Simulation summary

- orthorhombic AgPdRhTa in Pmmm: HSE12 computed band gap 0.00 eV
- tetragonal MoKCs₂BrF₅ in I4mm: DFT (LDA) computed band gap 1.10 eV